First-principles data

A C atom (in C3H7O; bonded to 3 H and C; one of 2 alike) of the adsorbed product of the step Ti(OiPr)4 → Ti(OiPr)3* + OiPr* on clean (-111) face of HfO2 in the monoclinic phase (coverage = 0.76/nm2) was studied in r2SCAN on r2SCAN+rVV10 geometries (remark: the product may have lower forms), where its ground-state Bader charge of C equals 0.00 e, its final-state Bader charge of C, including the core-hole charge equals -1.10 e, its adsorbate Bader electron gain in the core-hole state (overstates charge transfer) equals 0.14 and its initial-state ΔBE(C 1s) range across like atoms (max − min) equals 0.29 eV. Within r2SCAN on r2SCAN+rVV10 geometries, a C atom (bonded to 2 H, N and C; one of 6 alike) of intact adsorbed Ta(NtBu)(NEt2)3 on bare β-Si3N4(0001) (coverage 0.67 per nm²) (remark: the surface is metastable, as it has a lower form) is found to have a ground-state Bader charge of C of 0.38 e, a final-state Bader charge of C, including the core-hole charge of -0.74 e, an adsorbate Bader electron gain in the core-hole state (overstates charge transfer) of 0.15 and an initial-state ΔBE(C 1s) range across like atoms (max − min) of 1.00 eV.